LiCrGe₂O₆ [No. 14] was studied in optB86b-vdW, where its formation enthalpy equals -1.9 eV atom⁻¹.
Within PBE+D3, ErCl₃ [No. 12] is found to have a formation enthalpy of -2.4 eV atom⁻¹. When ErCl3 (C2/m) is measured, the formation enthalpy is -229.07 kcal/mol (298 K, solution calorimetry).
Within HSE06+D3, spinel CuV₂S₄ is found to have a formation enthalpy of -1.0 eV atom⁻¹.
ErSi [Cmcm] was studied in OFR2, where its formation enthalpy equals -0.9 eV atom⁻¹.
UB₄ [No. 127] was studied in r2SCAN+D3, where its formation enthalpy equals -0.6 eV atom⁻¹. Experiment gives UB4 (P4/mbm) a formation enthalpy of -245.6 kJ/mol (298 K).
Within LAK, Au₂HfAl [No. 225] is found to have a formation enthalpy of -0.4 eV atom⁻¹.
B19 TiPt [No. 51] was studied in HSE06, corrected for spin-orbit coupling, where its formation enthalpy equals -1.0 eV atom⁻¹.
Within SCAN, rhombohedral perovskite CsGeBr₃ is found to have a formation enthalpy of -1.2 eV atom⁻¹.
α-SnO [P4/nmm] was studied in PBE0, where its formation enthalpy equals -1.2 eV atom⁻¹. As measured, it has a formation enthalpy of -285.8 kJ/mol (298 K).
Within LAK, CsLu₇S₁₁ [No. 64] is found to have a formation enthalpy of -2.3 eV atom⁻¹.
EuRu₄Sb₁₂ [No. 204] was studied in r²SCAN, where its formation enthalpy equals -0.4 eV atom⁻¹.
Mn3Al2Si3O12 [Ia-3d] was studied in PBE+U, where its formation enthalpy equals -2.9 eV atom⁻¹. Experiment gives it a formation enthalpy of -5686.9 kJ/mol (spessartine, 298 K).
Within rVV10, sulvanite Cu₃NbSe₄ [No. 215] is found to have a formation enthalpy of -0.5 eV atom⁻¹.
Within r2SCAN+rVV10, wurtzite-stannite Cu2CdGeS4 [Pmn21] is found to have a formation enthalpy of -0.5 eV atom⁻¹.
Mn5Si3-type Y₅Si₃ was studied in PET-OMat (a learned potential that was trained on PBE), at its own relaxed structure and not DFT's, where its formation enthalpy equals -0.7 eV atom⁻¹.
Within optB88-vdW, Heusler Ni₂TaAl is found to have a formation enthalpy of -0.5 eV atom⁻¹.